HSE06 ΔSCF on r²SCAN geometries predicts that an O atom (neighbours In at 2.06 Å (which has 4 O), In at 2.09 Å (5 O), In at 2.10 Å (6 O); 2.94 Å from the defect) at an O vacancy with one H 2.6 Å away (charge -1; as H on metal; the missing O was bonded to 4 In; the metals nearest to the vacant site are In at 1.8 Å, In at 2.1 Å, In at 2.3 Å, In at 3.0 Å and In at 3.9 Å) in amorphous In2O3 (remark: not checked against measurements; a learned potential made the glass; it may ionize in a larger cell; metals trap two of the electrons, and in HSE06 such forms are almost never as stable as charge +1; without the cell's charged background, about 0.2 eV higher per unit of positive charge) has an E_B(O 1s) − ⟨E_B(O 1s, defect-free film)⟩ of -0.14 eV.
PBEsol ΔSCF on r²SCAN+rVV10 geometries gives an O atom (in C4H13N2OZr; bonded to H and Zr; accepting an H bond from O) of the adsorbed product of the step O-Zr(NMe2)3* + H2O → O-Zr(NMe2)2(OH)* + HNMe2 (earlier: Zr(NMe2)4 binds at O-H and loses NMe2 as HNMe2) on hydroxylated hexagonal La₂O₃(0001) (10.0 OH/nm²) (adsorbed at an areal density of 0.83/nm²) (remark: its lab check passed, but had no case like this; one of several forms of this termination; the surface is metastable, as it has a lower form; the substrate's O line converged slowly; the product may have lower forms; a little less sure, as it converged slowly) an O 1s binding energy shift relative to the substrate peak of 1.99 eV.
LAK ΔSCF on r²SCAN geometries predicts that an O atom (neighbours Zn at 1.93 Å (which has 4 O), Zn at 2.01 Å (3 O), Ga at 2.02 Å (4 O), Zn at 2.02 Å (4 O); 2.64 Å from the defect) at an O vacancy (charge 0; the missing O was bonded to 2 In, 1 Ga and 1 Zn; nearest metals In at 1.7 Å, Zn at 1.9 Å, Ga at 2.1 Å, In at 2.7 Å and Zn at 3.7 Å) in amorphous oxide with a metal composition of In:Ga:Zn = 2:1:3 (remark: not checked against measurements; a learned potential made the glass) has an E_B(O 1s) − ⟨E_B(O 1s, defect-free film)⟩ of -0.02 eV.
HSE06 ΔSCF predicts that an O atom (bonded to 2 Si at 1.61 to 1.62 Å with an angle of 130°; 3.0 Å from the defect's centre; 1.8 Å into the amorphous Si2N2O from the interface) at a Si dangling bond (backed by three Si) with added F (charge 0; 0.3 Å into the Si from the interface) in a stack of Si₂N₂O/Si(001) stack (remark: atoms' shifts narrowly missed their lab check; one small model of the interface) has an O 1s core-level shift (CLS) referenced to the same atom in the defect-free cell of -0.12 eV.
PBEsol ΔSCF on r²SCAN+rVV10 geometries gives an O atom (in CO; bonded to C) of the adsorbed product of the step CoCp(CO)2 → Co(C5H5)(CO)* + CO* on pristine aluminum (111) substrate (adsorbed at an areal density of 0.91/nm²) (remark: not checked against measurements; the product may have lower forms) an E_B(O 1s) plus adsorbate-free surface work function, minus E_B of O bonded to C in gaseous CoCp(CO)2 of -2.37 eV.
PBEsol ΔSCF on HSE06 geometries predicts that an O atom (bonded to 3 Hf at 2.03 to 2.16 Å; 4.6 Å from the defect's centre; 4.4 Å into the amorphous HfO2 from the interface) at a Si dangling bond (backed by three Si) with added O (charge -1; 0.1 Å into the amorphous HfO2 from the interface) in a stack of HfO₂/Si(001) stack (remark: atoms' shifts narrowly missed their lab check; one small model of the interface) has an O 1s chemical shift from the average binding energy in the bulk-like region of the amorphous HfO₂ in the absence of the defect of -0.55 eV, an initial-state (IS) core-level shift ΔE_IS of O 1s, with the mean binding energy inside the defect-free amorphous HfO₂ taken as zero of -0.42 eV and a final-state relaxation component of the oxygen 1s photoemission shift from the average line inside the amorphous HfO₂ before the defect is introduced of -0.13 eV.
r²SCAN ΔSCF gives an O atom (neighbours Ga at 1.79 Å (which has 4 O), Zn at 1.92 Å (4 O), Zn at 2.05 Å (5 O); 2.67 Å from the defect) at interstitial H (charge -1; as H on metal; nearest metals Ga at 1.6 Å, Zn at 1.7 Å, Zn at 2.7 Å, Ga at 2.7 Å and Ga at 3.2 Å) in a-Ga-Zn-O (cation ratio Ga:Zn = 1:1) (remark: not checked against measurements; a learned potential made the glass; usually not the lowest form at this charge; includes a lasting rearrangement of the glass; without the cell's charged background, about 0.2 eV higher per unit of positive charge) an E_B(O 1s) − ⟨E_B(O 1s, defect-free film)⟩ of -0.72 eV.
r²SCAN ΔSCF predicts that an O atom (neighbours Ga at 1.93 Å (which has 3 O), Ga at 1.97 Å (4 O), Zn at 2.10 Å (5 O), In at 2.27 Å (5 O); 2.87 Å from the defect) at an O vacancy (charge 0; the missing O was bonded to 2 Ga and 1 Zn; nearest metals Ga at 1.5 Å, Ga at 1.5 Å, Zn at 2.0 Å, Ga at 2.9 Å and Zn at 3.5 Å) in amorphous oxide with a metal composition of In:Ga:Zn = 1:3:2 (remark: not checked against measurements; a learned potential made the glass) has an E_B(O 1s) − ⟨E_B(O 1s, defect-free film)⟩ of 0.28 eV.
PBEsol ΔSCF on HSE06 geometries gives an O atom (bonded to 3 Al at 1.81 to 1.83 Å; 2.4 Å from the defect's centre; 3.9 Å into the amorphous Al2O3 from the other interface) at an O vacancy (charge 0; 5.2 Å into the amorphous Al2O3 from the interface) in a stack of amorphous ZrO2 on amorphous Al2O3 (remark: atoms' shifts narrowly missed their lab check; one small model of the interface; includes this model's interface dipole) an O 1s chemical shift from the average binding energy in the bulk-like region of the amorphous ZrO₂ in the absence of the defect of 0.95 eV, an initial-state (IS) core-level shift ΔE_IS of O 1s, with the mean binding energy inside the defect-free amorphous ZrO₂ taken as zero of -0.12 eV and a final-state relaxation component of the oxygen 1s photoemission shift from the average line inside the amorphous ZrO₂ before the defect is introduced of 1.07 eV.
r²SCAN ΔSCF on r²SCAN+rVV10 geometries gives an O atom (in C4H11O3Ti; bonded to H and Ti; accepting an H bond from O, donating an H bond to O) of the adsorbed product of the step O-Ti(OEt)3* + H2O → O-Ti(OH)(OEt)2* + EtOH (earlier: Ti(OEt)4 monomer binds at O-H and loses OEt as EtOH) on TiO₂(001) (anatase, hydroxylated, terminal OH at 4.7 nm⁻²) (adsorbed at an areal density of 0.78/nm²) (remark: not checked against measurements; the real surface's full reconstruction is left out; the product may have lower forms) an oxygen 1s core-electron binding energy shift (ΔCEBE) from O bonded to 2 H in gaseous H₂O of -3.40 eV, an initial-state contribution to the O 1s core-level shift relative to O bonded to 2 H in gas-phase H₂O of 0.33 eV and an O 1s BE shift due to final-state effects, referenced to O with 2 bonded H neighbors in H₂O vapor of -3.73 eV.
r²SCAN ΔSCF on HSE06 geometries predicts that an O atom (bonded to 1 Al at 1.90 Å and 2 Ge at 1.90 to 1.91 Å; 4.2 Å from the defect's centre; 0.6 Å into the amorphous Al2O3 from the interface) at a Ge dangling bond (backed by three Ge) with N in place of the Ge (charge 0; 1.2 Å into the Ge from the interface) in a stack of Al₂O₃/Ge(001) stack (remark: atoms' shifts narrowly missed their lab check; one small model of the interface) has an O 1s chemical shift from the average binding energy in the bulk-like region of the amorphous Al₂O₃ in the absence of the defect of 0.54 eV.
LAK ΔSCF on r²SCAN geometries gives an O atom (neighbours Zn at 1.93 Å (which has 4 O), Zn at 1.96 Å (5 O), Zn at 1.97 Å (4 O), In at 2.08 Å (5 O)) in amorphous oxide with a metal composition of In:Ga:Zn = 3:2:1 (quenched structure 3, no defects) (remark: not checked against measurements; a learned potential made the glass) an E_B(O 1s) − ⟨E_B(O 1s, defect-free film)⟩ of 0.25 eV.
PBEsol ΔSCF on r²SCAN+rVV10 geometries predicts that an O atom (in C3H7O; bonded to C, and to Si of the surface) of reacted iPrOH (split into C3H7O (on Si) and H (on N)) on clean β-Si₃N₄(0001) surface (adsorbed at an areal density of 0.67/nm²) (remark: not checked against measurements; the surface is metastable, as it has a lower form; other products may be lower) has an O 1s binding energy shift referenced to the O bonded to H and C in gas-phase isopropyl alcohol of -1.46 eV.
r²SCAN ΔSCF gives a random atom in amorphous In-Zn oxide (In:Zn = 5:1) (defect-free) (remark: not checked against measurements; a learned potential made the glass) an average O 1s binding energy shift of 56 sites with respect to the O average in the defect-free film of -0.02 eV, a shift in O 1s core-electron binding energy (ΔCEBE) from the O average of the film without defects, minimum of 56 sites of -0.78 eV, a XPS binding-energy shift of O 1s from the oxygen average in the defect-free film (highest value among 56 sites) of 0.57 eV, an O 1s ΔBE spread (1σ over 56 sites) of 0.30 eV, an O 1s core-level shift (CLS) from the mean O 1s binding energy of the defect-free film, averaged over the 3 sites with 2 In and 2 Zn nearest neighbours of -0.08 eV and an O 1s BE shift vs. the defect-free film's O mean (average of the 17 sites with 3 In as bonded neighbors) of -0.17 eV.
RPBE ΔSCF on r²SCAN+rVV10 geometries predicts that an O atom (in CO; bonded to C) of the adsorbed product of the step CoCp(CO)2 → Co(C5H5)(CO)* + CO* on pristine nickel (111) substrate (adsorbed at an areal density of 1.20/nm²) (remark: not checked against measurements; the product may have lower forms) has an E_B(O 1s) plus adsorbate-free surface work function, minus E_B of O bonded to C in gaseous CoCp(CO)2 of -3.20 eV.
r²SCAN ΔSCF predicts that an O atom (neighbours Zn at 1.94 Å (which has 4 O), Zn at 2.00 Å (4 O), In at 2.11 Å (4 O), In at 2.11 Å (6 O); 2.87 Å from the defect) at an O vacancy holding two H (charge 0; as two H on metals; the missing O was bonded to 1 In and 2 Zn; nearest metals Zn at 1.9 Å, In at 2.1 Å, Zn at 2.1 Å, Zn at 2.8 Å and Zn at 3.0 Å) in amorphous In-Ga-Zn oxide (In:Ga:Zn = 5:1:6) (remark: not checked against measurements; a learned potential made the glass; includes a lasting rearrangement of the glass) has an E_B(O 1s) − ⟨E_B(O 1s, defect-free film)⟩ of -0.21 eV.
HSE06 ΔSCF on r²SCAN geometries gives Bi replacing Y (Bi(Y)) in cubic Y₂O₃ (charge -2, on the Y site with 6 O at 2.25 to 2.33 Å, atom: O with 3 Y at 2.13 to 2.23 Å, 3.4 Å from the defect) (remark: such values missed their lab check) an O 1s core-level shift relative to the perfect crystal of -1.35 eV.
r²SCAN ΔSCF gives an O atom (neighbours Ga at 1.92 Å (which has 6 O), Ga at 2.04 Å (5 O), In at 2.12 Å (6 O), In at 2.28 Å (6 O)) in amorphous In-Ga-Zn oxide (In:Ga:Zn = 1:4:1) (defect-free, quenched sample 8) (remark: not checked against measurements; a learned potential made the glass) an E_B(O 1s) − ⟨E_B(O 1s, defect-free film)⟩ of -0.29 eV.
r²SCAN ΔSCF predicts that an O atom (neighbours Ga at 1.84 Å (which has 4 O), Ga at 1.84 Å (4 O), Ga at 1.87 Å (4 O); 3.92 Å from the defect) at an O vacancy holding one H (charge +1; as H on metal; the missing O was bonded to 2 Ga and 1 Zn; nearest metals Ga at 1.8 Å, Zn at 2.1 Å, Ga at 2.7 Å, Ga at 3.6 Å and Ga at 3.6 Å) in a-Ga-Zn-O (cation ratio Ga:Zn = 2:1) (remark: not checked against measurements; a learned potential made the glass; without the cell's charged background, about 0.2 eV higher per unit of positive charge) has an E_B(O 1s) − ⟨E_B(O 1s, defect-free film)⟩ of 0.81 eV.
HSE06 ΔSCF predicts that an O atom (bonded to 2 Si at 1.71 to 1.76 Å and 1 Zr at 2.17 Å; 1.5 Å from the defect's centre; 0.7 Å into the amorphous SiO2 from the interface) at an O vacancy (charge +2; 0.3 Å into the amorphous ZrO2 from the interface) in a stack of amorphous ZrO₂ on an amorphous SiO₂ substrate (remark: atoms' shifts narrowly missed their lab check; one small model of the interface; includes a wider rearrangement of the stack; atoms move off their sites; includes this model's interface dipole) has an O 1s chemical shift from the average binding energy in the bulk-like region of the amorphous ZrO₂ in the absence of the defect of 3.73 eV.
HSE06 ΔSCF on r²SCAN geometries predicts that an O atom (neighbours Ga at 1.91 Å (which has 5 O), Ga at 1.93 Å (5 O), In at 2.31 Å (5 O), In at 2.50 Å (6 O); 2.71 Å from the defect) at interstitial H (charge -1; as H on metal; nearest metals In at 1.8 Å, In at 2.1 Å, Ga at 2.7 Å, In at 3.2 Å and Ga at 3.4 Å) in a-In-Ga-O (cation ratio In:Ga = 1:1) (remark: not checked against measurements; a learned potential made the glass; usually not the lowest form at this charge; includes a lasting rearrangement of the glass; without the cell's charged background, about 0.2 eV higher per unit of positive charge) has an E_B(O 1s) − ⟨E_B(O 1s, defect-free film)⟩ of -0.09 eV.
PBEsol ΔSCF on HSE06 geometries predicts that an O atom (bonded to 3 Al at 1.78 to 1.84 Å; 4.6 Å from the defect's centre; 3.6 Å into the amorphous Al2O3 from the other interface) at an O vacancy (charge +2; 5.4 Å into the amorphous Al2O3 from the interface) in a stack of amorphous Al₂O₃ film on a β-Ga₂O₃(-201) substrate (remark: atoms' shifts narrowly missed their lab check; one small model of the interface; the glass has partly ordered; includes a wider rearrangement of the stack; atoms move off their sites) has an O 1s core-level shift (CLS) referenced to the same atom in the defect-free cell of 1.30 eV, an O 1s initial-state shift referenced to the same atom without the defect of 1.24 eV and a final-state (screening) contribution to the O 1s binding energy shift relative to the same atom in the defect-free structure of 0.06 eV.
HSE06 ΔSCF predicts that an O atom (bonded to 3 Hf at 1.92 to 2.13 Å; 3.9 Å from the defect's centre; 3.2 Å into the amorphous HfO2 from the other interface) at an O vacancy (charge +2; 5.5 Å into the amorphous HfO2 from the interface) in a stack of amorphous HfO₂ on an amorphous SiO₂ substrate (remark: atoms' shifts narrowly missed their lab check; one small model of the interface) has an O 1s core-level shift (CLS) referenced to the same atom in the defect-free cell of 0.69 eV.
r²SCAN ΔSCF on HSE06 geometries gives an O atom (bonded to 2 Ge at 1.72 to 1.79 Å with an angle of 138°; 3.4 Å from the defect's centre; 0.5 Å into the amorphous GeO2 from the interface) at a Ge dangling bond (backed by three Ge) (charge -1; 0.5 Å into the Ge from the interface) in a stack of GeO₂/Ge(111) stack (remark: atoms' shifts narrowly missed their lab check; one small model of the interface) an O 1s core-level shift (CLS) referenced to the same atom in the defect-free cell of -0.30 eV.
HSE06 ΔSCF on r²SCAN geometries gives a Cu vacancy complexed with Zn replacing Cu (V(Cu)–Zn(Cu)) in cuprite Cu₂O (charge 0, atom: O with 3 Cu at 1.86 to 1.87 Å and 1 Zn at 2.02 Å, 1.6 Å from the defect) (remark: such values missed their lab check) an O 1s core-level shift relative to the perfect crystal of -0.32 eV.
HSE06 ΔSCF gives an O atom (bonded to 1 H at 0.97 Å, 2 Zn at 1.96 to 2.05 Å and 1 Ga at 2.09 Å; bonded to the added H; 1.1 Å into the amorphous InGaZnO4 from the interface) at interstitial H (charge +1; 1.0 Å into the amorphous InGaZnO4 from the interface) in a stack of amorphous HfO₂ on an amorphous InGaZnO₄ substrate (remark: atoms' shifts narrowly missed their lab check; one small model of the interface) an O 1s chemical shift from the average binding energy in the bulk-like region of the amorphous InGaZnO₄ in the absence of the defect of 1.91 eV.
HSE06 ΔSCF on r²SCAN geometries predicts that an O atom (neighbours Ga at 1.81 Å (which has 4 O), Zn at 1.86 Å (4 O), Zn at 1.93 Å (4 O)) in amorphous oxide with a metal composition of In:Ga:Zn = 1:1:4 (quenched structure 6, no defects) (remark: not checked against measurements; a learned potential made the glass) has an E_B(O 1s) − ⟨E_B(O 1s, defect-free film)⟩ of 0.10 eV.
PBEsol ΔSCF on r²SCAN geometries predicts that Ge replacing Al complexed with Ga replacing Al (Ge(Al)–Ga(Al)) in α-Al₂O₃ (R-3c) (charge -1, atom: O with 2 Al at 1.81 to 1.83 Å, 1 Ga at 2.00 Å and 1 Ge at 2.30 Å, 2.0 Å from the defect) (remark: such values missed their lab check) has an O 1s core-level shift relative to the perfect crystal of -1.21 eV.
PBEsol ΔSCF on HSE06 geometries gives an O atom (bonded to 1 Zr at 1.91 Å and 1 Hf at 1.95 Å with an angle of 154°; 2.2 Å from the defect's centre; 0.8 Å into the orthorhombic Hf0.5Zr0.5O2 from the interface) at an O vacancy (charge +2; 3.0 Å into the orthorhombic Hf0.5Zr0.5O2 from the interface) in a stack of interface model of orthorhombic Hf₀.₅Zr₀.₅O₂(100) on a-SiO₂ (remark: atoms' shifts narrowly missed their lab check; one small model of the interface; the alloy is an ordered stand-in) an O 1s core-level binding-energy shift relative to the mean line inside the defect-free orthorhombic Hf₀.₅Zr₀.₅O₂ of -0.18 eV, a ΔE_IS(O 1s) relative to the mean line in defect-free o-Hf₀.₅Zr₀.₅O₂ of -0.26 eV and an O 1s final-state shift relative to the mean line of the defect-free orthorhombic Hf₀.₅Zr₀.₅O₂ interior of 0.08 eV.
PBEsol ΔSCF on HSE06 geometries predicts that an O atom (bonded to 2 Al at 1.81 to 1.92 Å and 2 Zn at 1.98 to 2.17 Å; 3.4 Å from the defect's centre; at the interface) at N on O's site with added H (charge 0; 1.7 Å into the amorphous InGaZn4O7 from the interface) in a stack of amorphous Al₂O₃ on an amorphous InGaZn₄O₇ substrate (remark: atoms' shifts narrowly missed their lab check; one small model of the interface) has an O 1s core-level shift (CLS) referenced to the same atom in the defect-free cell of 0.10 eV, an O 1s initial-state shift referenced to the same atom without the defect of 0.08 eV and a final-state (screening) contribution to the O 1s binding energy shift relative to the same atom in the defect-free structure of 0.02 eV.
LAK ΔSCF on r²SCAN geometries gives an O atom (of a hydroxyl; neighbours Ga at 2.05 Å (which has 5 O), Zn at 2.15 Å (4 O), In at 2.33 Å (5 O); H at 0.972 Å; 0.97 Å from the defect) at interstitial H (charge +1; as a hydroxyl; nearest metals Ga at 2.4 Å, Zn at 2.6 Å, In at 2.7 Å, Ga at 3.2 Å and Zn at 3.3 Å) in InGaZnO₄ in a low-density amorphous state at 4.75 g/cm³ (remark: a learned potential made the glass; includes a lasting rearrangement of the glass; without the cell's charged background, about 0.2 eV higher per unit of positive charge) an E_B(O 1s) − ⟨E_B(O 1s, defect-free film)⟩ of 1.61 eV.
HSE06 ΔSCF on r²SCAN geometries predicts that an O atom (neighbours In at 2.14 Å (which has 5 O), In at 2.16 Å (5 O), In at 2.21 Å (5 O), In at 2.23 Å (6 O); 2.68 Å from the defect) at an O vacancy holding one H (charge +1; as H on metal; the missing O was bonded to 4 In; nearest metals In at 2.1 Å, In at 2.2 Å, In at 2.3 Å, In at 2.8 Å and In at 3.8 Å) in amorphous oxide with a metal composition of In:Ga:Zn = 4:1:1 (remark: not checked against measurements; a learned potential made the glass; without the cell's charged background, about 0.2 eV higher per unit of positive charge) has an E_B(O 1s) − ⟨E_B(O 1s, defect-free film)⟩ of 0.34 eV.